Calculated properties

Compound	Space group	Functional	Mean atomic volume [Å³/atom]
monoclinic RhAlBr$_{6}$	#5	SevenNet-0+D3(BJ) (machine-learned potential)	26.8